Calculated properties

[PBE0@PBE] SnSrHf2O6 (tin strontium hafnium oxide) (Amm2, orthorhombic): calculated bandgap energy = 5.22 eV
[BLYP+D3(BJ)] Ga4Se3S (R3m), +1.6% biaxial strain in the (0001) plane: calculated bandgap energy = 0.29 eV
[HSE06 hybrid DFT] TiSiO4 (F-43m, cubic), +3.6% shear strain between [110] and [001]: calculated bandgap energy = 5.65 eV
[DFT (PBEsol)] chalcopyrite MgSiN2 (I-42d), +2% uniaxial strain along [110]: calculated bandgap energy = 3.42 eV [lab value: unstrained MgSiN2 (Pna21): band gap = 5.6 eV (X-ray emission and absorption)]